r²SCAN run on bcc V(110) slab finished: WF = 4.87 eV [expt.: V (bcc, Im-3m): work function 4.3 eV (photoelectric emission)]
r2SCAN+rVV10 run on lead vanadium oxide (PbV2O7) [R-3] finished: mean atomic volume = 17.0 Å^3/atom
r2SCAN with spin-orbit coupling run on PX-phase PbTiO3 finished: r2SCAN spin splitting at the valence band maximum = 0.000 meV, Rashba parameter at the VBM (r2SCAN) = 0.00 eV Å, CBM spin splitting (r2SCAN) = 0.000 meV, r2SCAN Rashba coefficient α_R at the CBM = 0.00 eV Å, valley splitting at the valence band maximum (r2SCAN) = 0.000 meV
RPBE run on vanadium copper germanide (V4CuGe3) [I4/mcm], (101)-oriented surface (remark: relaxed again to a volume 9% larger than its try's) finished: H adsorption energy (RPBE) = -0.64 eV, N adsorption energy (RPBE) = -1.52 eV, DFT-RPBE ΔΔE_ads(H − N) = 0.88 eV
r²SCAN run on Sm5Pd2Sb [I4/mcm], interstitial H (remark: 4f moments left out) finished: interstitial hydrogen binding energy = 1.04 eV, excess volume of the cell with one added H atom over the pristine cell = 2.8 Å³, difference in total cell magnetic moment (with minus without one interstitial H atom) = 0.00 μ_B
r2SCAN+rVV10 run on lithium iridium phosphide (LiIrP) [P4/nmm] finished: mean atomic volume = 14.9 Å^3/atom
r²SCAN run on Na2TiF6 [P-31m] finished: enthalpy of formation = -3.45 eV atom⁻¹
r2SCAN+U run on strontium manganese oxide (Sr8Mn8O21) [Pmm2] finished: largest atomic magnetic moment = 3.06 μ_B, volume magnetization μ_0M = 0.00 T, magnetic energy difference ΔE = E_other − E_FM (lowest-energy other order) = -130 meV per magnetic atom
r²SCAN run on Tl3PO4 [Imm2] finished: ρ = 8.00 g/cm3, E_coh = 4.26 eV atom⁻¹
r2SCAN+rVV10 run on SiO2(201) slab [C2/m] (remark: may be polar) finished: surface energy = 1.80 J m⁻² [expt.: SiO2 (amorphous): mean surface energy 0.259 J/m² (296 K, surface enthalpy, dried precipitated silica gel, heat of solution calorimetry)]
VASP (PBEsol) run on Si grown at 1200 °C and doped with B to 10^19 cm⁻³ finished: log10 of the free hole concentration p in cm⁻³ = 19.00, acceptor level measured from the valence-band edge = 0.0263 eV, common logarithm of the solubility per cubic centimeter = 20.22, dopant chemical potential relative to saturation = -0.405 eV
r²SCAN run on calcite-type AlBO3, gap: HSE06, wavelength: 193, thickness: 500 finished: theoretical Kane parameter E_p for the transition across the lowest direct bandgap = 0.20 eV
Our DFT code (PBE) run on Ir Σ5(310) with Ca and O finished: grain boundary energy per unit area = -1.91 J m⁻², solute segregation energy = -2.56 eV per solute, embrittling potency of the solute = 1.71 eV per solute
r²SCAN run on double perovskite Ba2MgWO6(110) slab [Fm-3m] finished: surface energy = 1.16 J m⁻²
r2SCAN+rVV10 run on CsCuZrBr6 [P1] finished: net magnetic moment μ = 0.00 μ_B/atom
r2SCAN+rVV10 run on barium calcium telluride (BaCa4Te5) [I4/m] finished: ρ = 4.53 g/cm3, formation energy with respect to competing phases = 38 meV/atom, E_coh = 4.29 eV atom⁻¹
r²SCAN run on strontium manganese iron oxide (Sr2MnFeO6) [Fm-3m] finished: largest atomic magnetic moment = 3.12 μ_B, volume magnetization μ_0M = 0.73 T, abs((N_↑ − N_↓)/(N_↑ + N_↓)) at E_F = 88 %, magnetic energy difference ΔE = E_other − E_FM (lowest-energy other order) = 8 meV per magnetic atom
r²SCAN run on La3O4I [P4/mmm] finished: enthalpy of formation = -3.46 eV atom⁻¹
r2SCAN+rVV10 run on Pd-Tl-Pb compound PdTlPb [F-43m] finished: enthalpy of formation = -0.17 eV atom⁻¹
r²SCAN run on rubidium tantalum oxide (RbTaO3) [P4mm] finished: theoretical minimum vertical gap between the valence and conduction bands = 3.84 eV
Our DFT code (PBEsol) run on Si: the Si(001) surface with 1 Sb, 1 Si and 3 H added, structure 951dc2 finished: energy relative to the starting structure = -0.27 eV
r²SCAN run on Ca2ZrS4 [Imma] finished: mean atomic volume = 25.9 Å^3/atom
r²SCAN run on lithium titanium nitride (Li2TiN2) [P-3m1] finished: mean atomic volume = 8.7 Å^3/atom
optB86b-vdW run on ZrTeSe [P21/m] finished: ρ = 5.89 g/cm3, formation energy with respect to competing phases = 10 meV/atom, density of states at the Fermi energy = 0.18 per eV per atom
r2SCAN+rVV10 run on Nb-Rh-Hg compound Nb3Rh2Hg2 [I4/mmm], (001)-oriented surface finished: surface energy = 1.08 J m⁻²
r²SCAN run on Ni-Ir-Zn compound Ni2IrZn2 [C2/m], (100)-oriented surface (remark: on the first side of (100), C next to Ir, H to Ir and Ni) finished: final-state energy for CH4 dissociation onto adjacent sites (r2SCAN) = -0.19 eV
PBE run on V-Pt compound V5Pt [P-3m1], (11-20)-oriented surface finished: surface energy = 2.53 J m⁻²
band alignment in G0W0 (on r2SCAN's bands) run on zinc beryllium telluride (ZnBeTe2) [P-4m2], (100)-oriented surface finished: G₀W₀ ionisation potential (IP) = 6.24 eV, E_vac − E_CBM (G0W0, most stable face) = 3.24 eV
Our DFT code (r2SCAN) run on GaSb, doped with 10^18.4 cm⁻³ Be, grown at 630 °C with anion share 0.7 (remark: in holes, at the solubility limit) finished: log₁₀(doping limit/cm⁻³) = 20.47
r²SCAN run on Gd-Y-Pt-Pb compound Gd3Y2Pt2Pb [I-42m], species: H2 finished: exothermicity of the H2 uptake reaction = 2.10 eV per molecule, H2 uptake by weight in the first reaction step = 0.09 %
r2SCAN+rVV10 run on cesium strontium aluminum germanide (CsSrAl5Ge) [P4/nmm] finished: mean atomic volume = 24.6 Å^3/atom
r2SCAN+rVV10 run on GaAlWO6 [P312] finished: enthalpy of formation = -2.54 eV atom⁻¹